First-principles data

trigonal BaMg2Sb2 (P-3m1, no. 164)
functional: diffusion Monte Carlo on cohesion (with LDA's fixed nodes)
DMC atomization energy per atom: 2.96 eV/atom

trigonal BaO6Sb2 (P-31m, no. 162)
functional: diffusion Monte Carlo on cohesion (with LDA's fixed nodes)
DMC atomization energy per atom: 4.89 eV/atom

triclinic C5H4 (P1, no. 1)
functional: diffusion Monte Carlo on cohesion (with LDA's fixed nodes)
DMC atomization energy per atom: 5.38 eV/atom

orthorhombic Al2CO (Pmc2_1, no. 26)
functional: diffusion Monte Carlo on cohesion (with LDA's fixed nodes)
DMC atomization energy per atom: 5.78 eV/atom

SrAl2SiO3N2 (P212121)
functional: diffusion Monte Carlo on cohesion (with LDA's fixed nodes)
DMC atomization energy per atom: 6.08 eV/atom

tetragonal Br3Cs4Si (P-42m, no. 111)
functional: diffusion Monte Carlo on cohesion (with LDA's fixed nodes)
DMC atomization energy per atom: 3.02 eV/atom

trigonal O2Si (P3_121, no. 152)
functional: diffusion Monte Carlo on cohesion (with LDA's fixed nodes)
DMC atomization energy per atom: 6.52 eV/atom
lab value: cohesive energy = 1851 kJ/mol (quartz, 0 K)

2H-CSi
functional: diffusion Monte Carlo on cohesion (with LDA's fixed nodes)
DMC atomization energy per atom: 6.51 eV/atom
lab value: CSi (phase not stated): cohesive energy = 6.34 eV per atom